Relaxed structures from a DFT study of a free-standing (211) film of 5 cation layers cut from antipolar orthorhombic (Pbca) HfO2; indexed on a 10.0 × 5.2 × 5.0 Å cell, with 4 × (O replaced by NH) on each face per 89 Å² cell

They can include metastable forms, forms that only their symmetry keeps from distorting, and reference structures, such as a clean host or a free molecule. Many lattices were held, and may come from another functional. Learned potentials proposed many of the starting structures, and made any amorphous part.

A film (8 H, 40 Hf, 8 N and 72 O atoms), relaxed in r2SCAN+rVV10:
128
Lattice="7.2538 0 0 0.2457 12.3323 0 0 0 30.1" pbc="T T F"
H 5.015 7.509 6.992
H 3.198 6.12 7.083
H 5.277 9.097 7.105
H 3.63 12.131 7.295
N 5.179 8.254 7.662
N 3.263 6.089 8.101
O 4.292 3.283 8.203
O 2.367 9.559 8.156
N 3.502 12.275 8.3
O 6.977 0.14 8.4
O 6.869 5.817 8.43
O 1.389 3.125 8.89
O 6.925 10 8.873
Hf 1.573 11.173 8.984
Hf 4.923 5.004 9.056
Hf 3.227 1.933 9.169
Hf 1.511 5.32 9.189
Hf 6.82 7.927 9.178
Hf 3.366 8.158 9.155
Hf 5.47 11.422 9.278
Hf 7.099 1.883 9.504
N 1.509 7.347 9.726
O 5.086 1.144 9.82
O 5.183 6.973 10.037
O 1.514 0.805 10.099
O 4.29 9.955 10.064
O 6.131 3.69 10.158
O 3.291 4.822 10.382
O 1.61 10.488 10.869
O 0.7 5.372 11.167
O 6.937 8.383 11.22
O 6.197 11.604 11.168
O 3.373 2.257 11.269
O 3.375 8.02 11.427
O 7.004 1.835 11.587
Hf 1.456 7.214 11.873
O 3.558 12.137 11.894
Hf 4.995 1.026 11.986
Hf 3.363 10.098 12.005
Hf 6.852 3.963 12.106
Hf 5.299 7.36 12.142
Hf 1.679 1.134 12.201
Hf 3.466 4.131 12.296
O 5.199 5.321 12.308
Hf 7.253 10.252 12.283
O 1.524 3.23 12.693
O 5.313 9.497 12.738
O 5.133 2.891 12.971
O 1.706 9.106 12.973
O 2.531 5.881 13.061
O 0.838 12.006 13.104
O 7.045 7.029 13.315
O 5.171 0.204 13.838
O 2.51 1.399 14.098
O 4.358 7.59 14.065
O 3.48 10.505 14.129
O 7.102 4.358 14.223
O 7.127 10.105 14.412
O 3.461 4.006 14.5
O 7.044 1.922 14.822
Hf 1.507 3.134 14.914
Hf 5.185 9.348 14.876
Hf 3.322 6.1 14.995
Hf 7.121 12.236 15.022
Hf 5.394 3.291 15.104
Hf 1.84 9.487 15.077
Hf 3.531 0.043 15.222
Hf 7.209 6.257 15.184
O 1.672 7.468 15.276
O 5.256 5.385 15.598
O 1.835 11.618 15.686
O 1.614 5.033 15.875
O 4.358 1.801 16.033
O 6.206 7.992 16
O 5.481 11.219 15.969
O 3.545 9.187 16.26
O 1.672 2.362 16.784
O 6.185 3.51 17.038
O 0.869 9.717 16.994
O 7.01 0.285 17.126
O 3.583 6.499 17.128
O 7.193 6.161 17.406
O 3.649 12.226 17.36
O 3.518 4.07 17.791
Hf 5.25 5.26 17.803
Hf 1.708 11.471 17.816
Hf 7.037 8.257 17.898
Hf 3.417 2.032 17.957
Hf 1.864 5.427 17.993
Hf 3.721 8.365 18.112
Hf 5.598 11.625 18.093
Hf 7.26 2.176 18.226
O 5.403 9.587 18.204
O 1.712 7.555 18.511
O 5.341 1.371 18.672
O 5.342 7.134 18.829
O 1.779 1.008 18.878
O 0.761 4.018 18.932
O 2.765 10.118 18.93
O 7.352 11.235 19.229
O 5.424 4.569 19.717
O 2.584 5.7 19.941
O 7.202 8.585 19.999
O 4.672 11.767 20.035
O 3.533 2.417 20.062
O 3.63 8.246 20.278
N 7.207 2.043 20.372
Hf 1.617 7.507 20.594
Hf 3.492 10.3 20.821
Hf 5.349 1.232 20.944
Hf 1.896 1.463 20.921
Hf 7.205 4.07 20.91
Hf 5.488 7.457 20.929
Hf 3.792 4.386 21.043
Hf 7.389 10.549 21.114
O 7.326 6.265 21.208
O 2.036 11.723 21.224
O 1.846 3.573 21.669
O 1.739 9.25 21.698
N 5.46 9.446 21.798
O 4.423 6.108 21.896
O 6.594 12.163 21.942
N 5.453 3.301 21.998
N 3.535 1.136 22.437
H 5.332 9.591 22.804
H 3.437 0.292 22.993
H 5.518 3.269 23.016
H 3.699 1.88 23.108

A film (8 H, 40 Hf, 8 N and 72 O atoms), relaxed in r2SCAN+rVV10:
128
Lattice="7.2538 0 0 0.2457 12.3323 0 0 0 30.1" pbc="T T F"
H 5.031 7.534 6.989
H 3.213 6.148 7.078
H 5.295 9.122 7.103
H 3.647 12.151 7.29
N 5.196 8.279 7.66
N 3.279 6.114 8.096
O 4.309 3.306 8.198
O 2.384 9.582 8.153
N 3.519 12.298 8.296
O 6.993 0.161 8.395
O 6.885 5.842 8.426
O 1.406 3.147 8.886
O 6.942 10.022 8.872
Hf 4.94 5.029 9.049
Hf 1.589 11.195 8.981
Hf 3.244 1.956 9.163
Hf 1.527 5.345 9.184
Hf 6.835 7.95 9.176
Hf 3.383 8.182 9.154
Hf 5.486 11.444 9.275
Hf 7.115 1.905 9.498
N 1.525 7.371 9.724
O 5.102 1.166 9.815
O 5.198 6.996 10.034
O 1.53 0.827 10.094
O 6.148 3.712 10.149
O 4.306 9.978 10.062
O 3.307 4.847 10.374
O 1.626 10.51 10.867
O 0.717 5.396 11.162
O 6.952 8.405 11.219
O 6.214 11.627 11.165
O 3.389 2.28 11.262
O 3.391 8.043 11.426
O 7.02 1.858 11.581
Hf 1.471 7.238 11.873
O 3.574 12.159 11.888
Hf 5.01 1.048 11.98
Hf 3.379 10.12 12.006
Hf 6.866 3.987 12.095
Hf 5.314 7.383 12.141
Hf 1.695 1.156 12.194
Hf 3.481 4.157 12.287
O 5.214 5.344 12.3
Hf 7.27 10.273 12.281
O 1.539 3.254 12.683
O 5.329 9.521 12.737
O 5.147 2.916 12.962
O 1.721 9.129 12.974
O 2.548 5.905 13.057
O 0.857 12.027 13.1
O 7.059 7.052 13.316
O 5.186 0.228 13.833
O 2.528 1.423 14.089
O 4.372 7.614 14.064
O 3.496 10.529 14.129
O 7.114 4.383 14.21
O 7.142 10.13 14.412
O 3.472 4.029 14.49
O 7.059 1.946 14.808
Hf 1.519 3.163 14.894
Hf 5.201 9.37 14.876
Hf 3.338 6.123 14.997
Hf 7.139 12.26 15.013
Hf 5.403 3.319 15.086
Hf 1.855 9.511 15.082
Hf 3.546 0.069 15.219
Hf 7.22 6.277 15.187
O 1.685 7.493 15.28
O 5.268 5.408 15.588
O 1.856 11.645 15.689
O 1.626 5.053 15.868
O 4.378 1.826 16.031
O 6.224 8.015 16.003
O 5.494 11.245 15.966
O 3.564 9.208 16.258
O 1.682 2.372 16.76
O 6.227 3.541 17.004
O 0.886 9.749 16.998
O 7.027 0.313 17.112
O 3.596 6.518 17.13
O 7.212 6.175 17.415
O 3.667 12.26 17.369
O 3.53 4.079 17.759
Hf 5.267 5.274 17.823
Hf 1.728 11.509 17.825
Hf 7.059 8.279 17.9
Hf 3.428 2.051 17.953
Hf 1.887 5.441 17.993
Hf 3.74 8.387 18.11
Hf 5.62 11.647 18.088
Hf 7.284 2.217 18.159
O 5.424 9.613 18.204
O 1.733 7.58 18.508
O 5.387 1.405 18.667
O 5.362 7.161 18.828
O 1.77 1.068 18.888
O 0.804 4 18.936
O 2.783 10.147 18.925
O 7.372 11.27 19.226
O 5.436 4.552 19.685
O 2.614 5.719 19.924
O 7.229 8.611 20
O 4.692 11.802 20.027
O 3.589 2.414 20.05
O 7.215 2.06 20.305
O 3.65 8.274 20.274
Hf 1.645 7.528 20.588
Hf 3.508 10.335 20.819
Hf 5.364 1.258 20.919
Hf 7.289 4.15 20.94
Hf 5.497 7.487 20.928
Hf 1.972 1.565 20.975
Hf 3.774 4.383 21.079
Hf 7.436 10.583 21.111
O 7.34 6.279 21.183
O 2.06 11.736 21.239
N 1.851 3.532 21.709
O 1.766 9.261 21.697
N 5.484 9.49 21.797
O 4.455 6.126 21.886
O 6.671 12.242 21.896
N 5.529 3.28 21.958
N 3.622 1.094 22.405
H 5.351 9.615 22.806
H 3.524 0.223 22.917
H 5.593 3.215 22.975
H 3.765 1.81 23.111

A film (8 H, 40 Hf, 8 N and 72 O atoms), relaxed in r2SCAN+rVV10:
128
Lattice="7.2538 0 0 0.2457 12.3323 0 0 0 30" pbc="T T F"
H 5.018 7.527 7.004
H 3.2 6.139 7.095
H 5.28 9.115 7.119
H 3.633 12.145 7.308
N 5.182 8.271 7.675
N 3.265 6.106 8.112
O 4.296 3.298 8.213
O 2.37 9.576 8.171
N 3.505 12.291 8.314
O 6.98 0.155 8.41
O 6.872 5.834 8.441
O 1.393 3.14 8.899
O 6.929 10.016 8.885
Hf 1.576 11.189 8.998
Hf 4.927 5.021 9.065
Hf 3.231 1.949 9.181
Hf 1.514 5.337 9.2
Hf 6.822 7.943 9.191
Hf 3.37 8.175 9.168
Hf 5.473 11.437 9.291
Hf 7.103 1.899 9.514
N 1.512 7.363 9.739
O 5.089 1.16 9.833
O 5.186 6.989 10.05
O 1.517 0.821 10.112
O 4.294 9.971 10.078
O 6.135 3.706 10.167
O 3.295 4.838 10.391
O 1.613 10.504 10.883
O 0.705 5.388 11.178
O 6.939 8.399 11.234
O 6.2 11.619 11.182
O 3.377 2.273 11.281
O 3.379 8.036 11.441
O 7.007 1.852 11.597
Hf 1.459 7.231 11.887
O 3.561 12.153 11.907
Hf 4.998 1.041 11.999
Hf 3.367 10.114 12.022
Hf 6.854 3.98 12.114
Hf 1.682 1.15 12.213
Hf 5.302 7.376 12.155
Hf 3.47 4.149 12.305
O 5.202 5.338 12.318
Hf 7.256 10.267 12.298
O 1.527 3.247 12.702
O 5.316 9.512 12.755
O 5.136 2.909 12.983
O 1.709 9.122 12.988
O 2.535 5.898 13.074
O 0.842 12.021 13.117
O 7.048 7.044 13.328
O 5.173 0.223 13.85
O 2.51 1.415 14.113
O 4.364 7.604 14.081
O 3.484 10.521 14.145
O 7.104 4.376 14.232
O 7.13 10.121 14.429
O 3.462 4.023 14.509
O 7.046 1.941 14.826
Hf 1.507 3.154 14.919
Hf 5.191 9.361 14.895
Hf 3.324 6.115 15.01
Hf 7.125 12.254 15.031
Hf 5.394 3.307 15.112
Hf 1.844 9.505 15.095
Hf 3.531 0.057 15.239
Hf 7.214 6.274 15.197
O 1.677 7.484 15.289
O 5.26 5.4 15.611
O 1.836 11.635 15.707
O 1.615 5.049 15.889
O 4.364 1.818 16.045
O 6.218 8 16.016
O 5.483 11.237 15.977
O 3.55 9.203 16.275
O 1.656 2.38 16.796
O 6.21 3.527 17.045
O 0.879 9.728 17.011
O 7.012 0.321 17.132
O 3.583 6.52 17.144
O 7.2 6.162 17.433
O 3.648 12.252 17.38
O 3.525 4.092 17.746
Hf 5.249 5.283 17.808
Hf 1.71 11.49 17.848
Hf 7.05 8.268 17.918
Hf 3.401 2.053 17.964
Hf 1.875 5.434 18.01
Hf 3.721 8.387 18.133
Hf 5.611 11.639 18.099
Hf 7.255 2.189 18.219
O 5.414 9.594 18.202
O 1.723 7.555 18.53
O 5.343 1.399 18.716
O 1.76 1.033 18.916
O 5.345 7.151 18.851
O 0.791 3.995 18.989
O 2.757 10.129 18.96
O 7.352 11.243 19.219
O 5.429 4.564 19.708
O 3.478 2.54 20.004
O 2.591 5.686 19.969
O 7.229 8.601 20.02
O 4.713 11.736 20.002
O 7.201 2.072 20.348
O 3.628 8.277 20.295
Hf 1.623 7.493 20.633
Hf 7.184 4.14 20.917
Hf 5.482 7.514 20.946
Hf 3.497 10.348 20.852
Hf 5.26 1.21 21.002
Hf 2.02 1.456 21.002
Hf 3.818 4.401 21.082
Hf 7.376 10.582 21.134
O 7.308 6.246 21.199
O 1.978 11.697 21.176
N 5.43 9.486 21.826
N 1.82 3.54 21.878
O 4.455 6.135 21.911
N 1.678 9.186 21.912
O 6.641 12.232 21.943
N 5.504 3.303 21.978
O 3.604 1.022 22.098
H 5.338 9.626 22.836
H 1.803 3.549 22.902
H 1.925 9.238 22.9
H 5.489 3.226 22.996

A film (8 H, 40 Hf, 8 N and 72 O atoms), relaxed in r2SCAN+rVV10:
128
Lattice="7.2538 0 0 0.2457 12.3323 0 0 0 30.1" pbc="T T F"
H 4.954 7.595 6.977
H 3.119 6.107 7.103
H 5.275 9.174 7.089
H 3.638 12.15 7.285
N 5.17 8.331 7.645
N 3.207 6.121 8.119
O 4.251 3.327 8.227
O 2.321 9.515 8.208
N 3.505 12.28 8.293
O 6.983 0.159 8.402
O 6.968 5.871 8.394
O 1.386 3.159 8.886
O 6.91 10.023 8.888
Hf 1.57 11.166 8.986
Hf 4.939 5.085 9.1
Hf 6.781 7.904 9.141
Hf 3.248 1.941 9.167
Hf 1.529 5.242 9.198
Hf 3.429 8.148 9.19
Hf 5.472 11.434 9.282
Hf 7.097 1.893 9.507
O 5.094 1.167 9.819
O 1.54 7.334 9.774
N 5.186 7.014 10.003
O 1.518 0.839 10.098
O 6.154 3.734 10.139
O 4.27 9.995 10.07
O 3.274 4.852 10.406
O 1.615 10.521 10.882
O 0.697 5.425 11.146
O 7.026 8.409 11.207
O 6.201 11.63 11.175
O 3.387 2.283 11.273
O 3.336 8.047 11.427
O 7.004 1.866 11.585
Hf 1.46 7.226 11.935
O 3.561 12.164 11.896
Hf 4.999 1.043 11.991
Hf 3.365 10.125 12.013
Hf 6.853 3.997 12.106
Hf 5.324 7.387 12.073
Hf 1.682 1.158 12.201
Hf 3.479 4.144 12.312
O 5.199 5.339 12.332
Hf 7.26 10.267 12.275
O 1.525 3.26 12.684
O 5.321 9.503 12.709
O 5.148 2.911 12.972
O 1.715 9.13 12.993
O 2.512 5.889 13.084
O 0.848 12.028 13.105
O 7.061 7.044 13.311
O 5.175 0.231 13.842
O 2.522 1.427 14.097
O 4.349 7.613 14.057
O 3.498 10.531 14.131
O 7.111 4.378 14.221
O 7.126 10.124 14.407
O 3.468 4.026 14.503
O 7.057 1.94 14.819
Hf 1.515 3.158 14.913
Hf 5.188 9.354 14.86
Hf 3.336 6.13 14.999
Hf 7.126 12.251 15.015
Hf 5.396 3.302 15.1
Hf 1.852 9.514 15.084
Hf 3.544 0.078 15.239
Hf 7.218 6.274 15.186
O 1.675 7.492 15.281
O 5.264 5.407 15.596
O 1.852 11.641 15.692
O 1.621 5.054 15.878
O 4.383 1.82 16.042
O 6.21 8.005 16.003
O 5.48 11.234 15.968
O 3.556 9.202 16.257
O 1.671 2.389 16.789
O 6.22 3.544 17.015
O 0.877 9.736 16.994
O 7.018 0.303 17.106
O 3.584 6.521 17.127
O 7.207 6.173 17.415
O 3.657 12.262 17.39
O 3.533 4.094 17.767
Hf 5.253 5.288 17.787
Hf 1.718 11.498 17.824
Hf 7.05 8.274 17.898
Hf 3.408 2.046 18.026
Hf 1.88 5.436 17.993
Hf 3.733 8.39 18.107
Hf 5.613 11.64 18.085
Hf 7.272 2.206 18.164
O 5.417 9.601 18.203
O 1.729 7.566 18.514
O 5.396 1.386 18.672
O 5.346 7.15 18.826
O 1.706 1.023 18.892
O 2.778 10.134 18.924
O 0.782 4.008 18.954
O 7.363 11.244 19.217
O 5.458 4.581 19.693
O 2.578 5.698 19.96
O 7.214 8.593 20
O 4.709 11.77 20.029
N 3.546 2.418 20.096
O 7.192 2.099 20.325
O 3.638 8.265 20.28
Hf 1.635 7.54 20.592
Hf 3.506 10.33 20.817
Hf 5.302 1.284 20.909
Hf 7.203 4.19 20.902
Hf 5.484 7.491 20.932
Hf 1.95 1.528 20.958
Hf 3.793 4.347 20.999
Hf 7.408 10.598 21.112
O 7.346 6.273 21.213
O 2.068 11.742 21.21
O 1.763 3.561 21.705
O 1.749 9.273 21.697
N 5.473 9.484 21.806
O 4.482 6.105 21.872
O 6.658 12.25 21.891
N 5.524 3.311 21.98
N 3.561 1.102 22.455
H 5.34 9.614 22.814
H 3.455 0.258 23.011
H 5.613 3.325 22.996
H 3.776 1.837 23.123

A film (8 H, 40 Hf, 8 N and 72 O atoms), relaxed in r2SCAN+rVV10:
128
Lattice="7.2538 0 0 0.2457 12.3323 0 0 0 30.1" pbc="T T F"
H 4.948 7.596 6.975
H 3.112 6.109 7.102
H 5.269 9.175 7.087
H 3.63 12.153 7.284
N 5.163 8.332 7.643
N 3.201 6.122 8.118
O 4.245 3.329 8.225
O 2.312 9.517 8.207
N 3.498 12.282 8.291
O 6.976 0.161 8.4
O 6.962 5.874 8.392
O 1.379 3.161 8.883
O 6.903 10.025 8.887
Hf 1.563 11.168 8.985
Hf 4.932 5.086 9.099
Hf 6.774 7.906 9.14
Hf 3.242 1.943 9.166
Hf 1.521 5.243 9.196
Hf 3.422 8.15 9.188
Hf 5.464 11.436 9.281
Hf 7.09 1.895 9.505
O 5.087 1.169 9.818
O 1.532 7.335 9.773
N 5.179 7.016 10.002
O 1.511 0.841 10.097
O 6.148 3.736 10.137
O 4.261 9.997 10.068
O 3.267 4.852 10.404
O 1.607 10.524 10.881
O 0.69 5.425 11.144
O 7.018 8.411 11.206
O 6.193 11.632 11.174
O 3.38 2.284 11.272
O 3.329 8.048 11.426
O 6.996 1.868 11.583
Hf 1.453 7.227 11.934
O 3.553 12.166 11.896
Hf 4.992 1.044 11.991
Hf 3.357 10.127 12.012
Hf 6.846 3.998 12.106
Hf 5.316 7.388 12.072
Hf 1.674 1.159 12.201
Hf 3.472 4.145 12.312
O 5.192 5.34 12.33
Hf 7.253 10.269 12.274
O 1.518 3.26 12.684
O 5.313 9.504 12.709
O 5.141 2.913 12.972
O 1.707 9.131 12.992
O 2.506 5.891 13.082
O 0.838 12.03 13.106
O 7.055 7.043 13.31
O 5.167 0.232 13.843
O 2.512 1.428 14.098
O 4.343 7.613 14.057
O 3.489 10.531 14.131
O 7.104 4.378 14.221
O 7.118 10.125 14.408
O 3.46 4.026 14.501
O 7.049 1.94 14.82
Hf 1.507 3.158 14.915
Hf 5.18 9.356 14.859
Hf 3.33 6.13 14.999
Hf 7.117 12.252 15.018
Hf 5.388 3.301 15.103
Hf 1.843 9.516 15.082
Hf 3.535 0.08 15.241
Hf 7.21 6.273 15.186
O 1.667 7.494 15.281
O 5.258 5.406 15.595
O 1.842 11.642 15.694
O 1.614 5.057 15.876
O 4.374 1.821 16.044
O 6.204 8.004 16.003
O 5.47 11.234 15.969
O 3.549 9.204 16.257
O 1.658 2.392 16.793
O 6.22 3.546 17.018
O 0.872 9.736 16.996
O 7.004 0.302 17.112
O 3.579 6.522 17.127
O 7.199 6.17 17.42
O 3.647 12.263 17.39
O 3.525 4.092 17.753
Hf 5.244 5.284 17.787
Hf 1.709 11.5 17.828
Hf 7.047 8.274 17.893
Hf 3.392 2.049 18.035
Hf 1.875 5.432 17.994
Hf 3.719 8.392 18.103
Hf 5.596 11.64 18.087
Hf 7.264 2.204 18.174
O 5.41 9.6 18.202
O 1.724 7.563 18.511
O 5.38 1.392 18.677
O 5.336 7.153 18.832
O 1.692 1.017 18.892
O 2.771 10.136 18.929
O 0.791 4 18.979
O 7.349 11.241 19.222
O 5.451 4.571 19.68
O 2.578 5.696 19.951
O 7.226 8.586 19.997
O 4.677 11.787 20.024
N 3.513 2.438 20.102
O 7.186 2.098 20.33
O 3.615 8.262 20.285
Hf 1.631 7.526 20.596
Hf 3.512 10.319 20.819
Hf 5.285 1.293 20.902
Hf 7.167 4.203 20.895
Hf 5.484 7.546 20.899
Hf 1.945 1.502 20.978
Hf 3.786 4.372 21.033
Hf 7.389 10.593 21.107
O 7.321 6.285 21.205
O 2.045 11.722 21.207
O 5.43 9.516 21.6
O 1.732 9.264 21.703
N 1.778 3.57 21.888
O 4.489 6.14 21.852
O 6.624 12.232 21.879
N 5.512 3.316 21.984
N 3.571 1.061 22.453
H 1.699 3.626 22.907
H 3.518 0.205 22.997
H 5.609 3.327 23
H 3.782 1.794 23.125

A film (8 H, 40 Hf, 8 N and 72 O atoms), relaxed in r2SCAN+rVV10:
128
Lattice="7.2538 0 0 0.2457 12.3323 0 0 0 30.1" pbc="T T F"
H 4.94 7.635 6.976
H 3.114 6.101 7.099
H 5.204 9.223 7.102
H 7.022 5.803 7.193
N 5.151 8.368 7.647
N 3.21 6.113 8.115
O 4.233 3.29 8.248
N 6.943 5.859 8.212
O 2.344 9.531 8.222
O 6.99 0.167 8.397
O 3.538 12.246 8.503
O 1.4 3.145 8.894
O 6.923 10.04 8.893
Hf 1.578 11.17 8.993
Hf 4.936 5.058 9.068
Hf 6.777 7.928 9.122
Hf 3.238 1.884 9.202
Hf 1.555 5.226 9.205
Hf 3.437 8.137 9.198
Hf 5.455 11.444 9.282
Hf 7.09 1.904 9.505
O 5.107 1.168 9.816
O 1.536 7.332 9.769
N 5.209 6.992 9.998
O 1.495 0.844 10.103
O 4.291 9.975 10.076
O 6.143 3.733 10.15
O 3.27 4.859 10.42
O 1.619 10.522 10.879
O 0.677 5.429 11.121
O 7.03 8.412 11.208
O 6.197 11.626 11.171
O 3.386 2.277 11.269
O 3.341 8.038 11.423
O 6.997 1.867 11.59
Hf 1.458 7.225 11.925
O 3.557 12.163 11.898
Hf 5.003 1.038 11.998
Hf 3.371 10.122 12.012
Hf 6.847 3.998 12.107
Hf 5.33 7.381 12.065
Hf 1.675 1.156 12.208
Hf 3.478 4.146 12.314
O 5.197 5.338 12.347
Hf 7.259 10.262 12.272
O 1.523 3.26 12.68
O 5.321 9.499 12.71
O 5.143 2.908 12.974
O 1.718 9.128 12.987
O 2.502 5.884 13.082
O 0.842 12.026 13.106
O 7.065 7.036 13.307
O 5.173 0.226 13.844
O 2.517 1.426 14.098
O 4.347 7.61 14.057
O 3.497 10.528 14.131
O 7.109 4.372 14.224
O 7.126 10.119 14.407
O 3.464 4.023 14.505
O 7.055 1.935 14.819
Hf 1.511 3.156 14.917
Hf 5.187 9.35 14.859
Hf 3.335 6.128 14.997
Hf 7.123 12.247 15.02
Hf 5.393 3.298 15.104
Hf 1.85 9.511 15.08
Hf 3.541 0.076 15.242
Hf 7.216 6.269 15.184
O 1.672 7.491 15.281
O 5.263 5.403 15.595
O 1.847 11.639 15.693
O 1.618 5.054 15.877
O 4.38 1.815 16.044
O 6.21 8 16.002
O 5.476 11.23 15.969
O 3.554 9.201 16.256
O 1.663 2.389 16.794
O 6.225 3.542 17.019
O 0.878 9.732 16.994
O 7.009 0.298 17.113
O 3.584 6.518 17.126
O 7.204 6.166 17.42
O 3.652 12.259 17.39
O 3.531 4.088 17.753
Hf 5.25 5.28 17.786
Hf 1.714 11.496 17.828
Hf 7.053 8.27 17.892
Hf 3.397 2.046 18.036
Hf 1.88 5.428 17.993
Hf 3.725 8.388 18.102
Hf 5.602 11.636 18.088
Hf 7.269 2.2 18.175
O 5.416 9.595 18.202
O 1.73 7.56 18.511
O 5.386 1.388 18.677
O 5.342 7.15 18.831
O 1.698 1.013 18.892
O 2.776 10.132 18.929
O 0.797 3.996 18.979
O 7.354 11.236 19.222
O 5.457 4.567 19.68
O 2.584 5.692 19.95
O 7.232 8.582 19.997
O 4.682 11.783 20.024
N 3.518 2.434 20.102
O 7.192 2.094 20.33
O 3.621 8.258 20.284
Hf 1.637 7.522 20.596
Hf 3.518 10.314 20.818
Hf 5.29 1.289 20.902
Hf 7.172 4.199 20.895
Hf 5.49 7.542 20.898
Hf 1.95 1.498 20.978
Hf 3.791 4.368 21.033
Hf 7.395 10.589 21.107
O 7.327 6.281 21.206
O 2.05 11.718 21.206
O 5.435 9.512 21.597
O 1.738 9.259 21.703
N 1.784 3.566 21.888
O 4.494 6.136 21.853
O 6.63 12.227 21.878
N 5.517 3.311 21.985
N 3.576 1.056 22.452
H 1.704 3.622 22.907
H 3.523 0.201 22.997
H 5.614 3.323 23.001
H 3.787 1.789 23.124
